{"formula": "W3MoO12", "sg": "Pmm2", "case": "-3% uniaxial strain along [010]", "xc": "DFT (PBEsol)", "stress along the uniaxial loading direction (positive for tension) [GPa]": -6.586}
{"formula": "WMoCSi", "sg": "Pmm2", "case": "+0.5% biaxial strain in the (100) plane", "xc": "DFT (PBE)", "DOS near E_F (about ±0.2 eV) [states/eV per atom]": 0.487, "average Fermi velocity [10⁵ m/s]": 3.726, "strain energy per atom [meV per atom]": 0.375, "mean in-plane stress (negative in compression) [GPa]": 1.357}